DFT results

crystal & space group & system & theory & remark & result & observed \\
\hline
bare Cu(111) surface & - & reaction AlMe2(OiPr) → C5H12AlO* + H* (by C-H scission; AlMe2(OiPr) = isopropoxodimethylaluminium) at a full inhibitor layer of butanethiol (bound by BuSH → C4H9S* + ½ H2; 6.1 per nm²), less one molecule per cell,, in-plane cell area 1.48 nm² & r2SCAN+rVV10 & not checked against measurements; the inhibitors move aside, over an unknown barrier & reaction energy from the separated reactants to the adsorbed products -0.52 eV & - \\
gas-phase reaction Y(NEt2)3 → Y(NEt2)2 + NEt2 & - & - & a collision-limit estimate on ωB97M(2)//PBE0-D3(BJ) & not checked against measurements & maximum possible log10 k∞ at 200 °C, k∞ in s⁻¹ -18.4; maximum possible log10 k∞ at 300 °C, k∞ in s⁻¹ -11.5; maximum possible log10 k∞ at 400 °C, k∞ in s⁻¹ -6.7 & - \\
HF/amorphous Al2O3 adsorption system with a bare substrate & - & molecularly adsorbed at 0.90 per nm² & r2SCAN+rVV10 & one small patch, and a learned potential made the glass; at best metastable, as a reacted form is lower in r2SCAN+rVV10 & shortest F-Al bond length between adsorbate and surface 2.06 angstrom; shortest donor-H-to-acceptor distance in F-H···O hydrogen bonds from the adsorbate 1.53 angstrom; largest change in fluorine-hydrogen bond length on adsorption 0.090 angstrom & - \\
nickel monosilicide (NiSi) & Pnma, #62 & (101) surface plane, outer planes as cut: Ni/Ni/Si/Si at depths of 0.0/0.1/0.2/0.8 Å, axes: 5.2 × 3.4 × 5.6 Å & optB88-vdW//rev-vdW-DF2 & not checked against measurements & work function 5.0 eV & NiSi (Pnma): work function 4.82 eV \\
V_O in amorphous In-Ga-Zn-O (In:Ga:Zn = 4:2:3 at. ratio) & - & 168-atom supercell, sample 3 & DD-PBE0 + transition-state theory with r2SCAN prefactors & a learned potential made the glass; not checked against measurements; corrected for the glass's own relaxation & log₁₀ D_eff (cm² s⁻¹) at 100 °C, accounting for trapping in charge state 0, with the Fermi level at the conduction-band minimum -23.5; log₁₀ D_eff (cm² s⁻¹) at 200 °C, accounting for trapping in charge state 0, with the Fermi level at the conduction-band minimum -18.8; log₁₀ D_eff (cm² s⁻¹) at 300 °C, accounting for trapping in charge state 0, with the Fermi level at the conduction-band minimum -15.7; log₁₀ D_eff (cm² s⁻¹) at 400 °C, accounting for trapping in charge state 0, with the Fermi level at the conduction-band minimum -13.4 & - \\
amorphous SiO2 with 4.1 OH per nm² & - & etch step (*O)SiF3 + HF(g) → *OH + SiF4(g) (HF breaking the last Si-O back bond; once the site has reacted with 2 HF), at a site where one Si atom starts bonded to F at 1.56, F at 1.57, F at 1.57, O at 1.60 Å, 1.45 nm² cell & HSE06-D3(BJ)//r2SCAN+rVV10 & not checked against measurements; a better way to the gas may need less; one patch of a glass that a learned potential made; one site of one small amorphous model; the surface is metastable, as it has a lower form & E_des(product) 0.37 eV & - \\
reaction of GeH4 with SiH4 to form GeH3SiH3 and H2 in the gas phase & - & - & CCSD(T)//ωB97X-D3(BJ) & not checked against measurements; its basis overbinds saddles with such heavy atoms, so the barrier is probably too low & enthalpic barrier at 298 K from infinitely separated reactants along the singlet reaction path 299.8 kJ mol⁻¹ & - \\
C2H6(ads) on O-precovered Ru(0001) with an O areal density of 11.8 × 10^14 cm⁻² & - & slab cell with a surface area of 1.02 nm² & rev-vdW-DF2 & - & d(C–H) in the adsorbate 1.10 angstrom; C-C bond length of the adsorbed species 1.52 angstrom & - \\
beta-trisilicon tetranitride & P6_3/m, #176 & Bi_Si, M_tot = 1 μ_B at q = 0, M_tot = 0 μ_B at q = -1, metastable state at q = 0 & r²SCAN & it has rearranged away from the named sites; one charge is never the lowest (negative U); such energies were too low in their lab check & E_em^vert (e⁻ capture, initial q = 0) 2.92 eV; vertical optical ionization energy, electron to the conduction band, initial charge state -1 4.56 eV; vertical photoluminescence energy for hole capture at charge -1 0.43 eV; vertical valence-band-to-defect transition energy, initial charge 0 2.07 eV & - \\
amorphous TiO2 with 4.1 OH per 100 Å² of surface & - & reaction HfCp(NMe2)3 → Hf(C5H5)(NMe2)2* + NMe2* (HfCp(NMe2)3 = (cyclopentadienyl)tris(dimethylamido)hafnium), in-plane cell area 1.46 nm² & r2SCAN+rVV10 & this method missed its lab check on barriers; a higher saddle may lie on the way; one patch of a glass that a learned potential made & E_TS relative to the separated reactants -1.71 eV & - \\
Cl_O defect in a-In-Zn-O (In/Zn = 1/2) & - & charge -1, as a chloride ion, with two electrons trapped near it, with Cl bonded to Zn at 2.34 Å, Zn at 2.51 Å, Zn at 2.53 Å, In at 2.88 Å & r²SCAN & a learned potential made the glass; the ion has left its site, so it's more like an interstitial near a neutral vacancy; in a larger cell the conduction band may take its electrons & highest harmonic vibrational frequency of the defect atoms (host fixed) 237 cm-1; net Bader charge of that chlorine atom -0.68 e & - \\
polar orthorhombic (Pca21) Hf0.5Zr0.5O2 with Mn on 9.38% of the cation sites and compensating vacancies on 4.69% of the O sites & - & stress-free, one quasi-random Zr15Hf14Mn3O61 cell, single domain, axis 1 the long one and 3 along the polarization as counted from fluorite & LDA & not checked against measurements; the gap is narrow, which makes responses unsure & piezoelectric coefficient d33 -3.4 pm/V; piezoelectric coefficient d31 4.7 pm/V; piezoelectric coefficient d32 -4.0 pm/V; piezoelectric coefficient d15 5.1 pm/V; piezoelectric coefficient d24 16.6 pm/V; effective piezoelectric coefficient d33,f of a clamped film along c -3.25 pm/V & - \\
SiH4 adsorbed on hydroxylated tetragonal SrTiO3(001), SrO-ended, with 3.3 OH that bridge two Sr and 3.3 lattice OH per nm² & - & coverage 0.83 per nm², intact & r2SCAN+rVV10 & not checked against measurements; the real surface's reconstruction is left out; the surface is metastable, as it has a lower form & E_slab+ads − E_slab − E_ads,free -1.25 eV & - \\
the reaction MoOBr* → MoBr* + O* on Mo(110) & - & - & harmonic transition-state theory on optB88-vdW//rev-vdW-DF2 & the same calculation in rev-vdW-DF2 missed its lab check on barriers; further bonds break past the saddle & log10 of the forward rate constant in s⁻¹ at 200 °C 8.6; log10 of the forward rate constant in s⁻¹ at 300 °C 9.3; log10 of the forward rate constant in s⁻¹ at 400 °C 9.8; log10 of the reverse rate constant in s⁻¹ at 300 °C, per site at unit coverages 8.5 & - \\
GaN(0001) with Ga on-top site coverages θ(NH2) = 0.75 and θ(NH3) = 0.25 & - & band of the scissor of NH2 bonded to Ga (the 3rd highest in wavenumber of 4 such; 2 modes per cell), 1.0 nm² per periodic cell & r2SCAN+rVV10 & not checked against measurements; the slab has an unscreened polarization field & out-of-plane IR intensity per cell 0.0 km/mol & - \\
amorphous In-Ga-Zn oxide (In:Ga:Zn = 1:2:1) & - & Ga atom (bonded to 5 O at 1.86 to 2.06 Å), defect-free, quenched sample 1 & LAK on r2SCAN geometries & such values missed their lab check; a learned potential made the glass & C_Q(⁷¹Ga) -11.2 MHz & - \\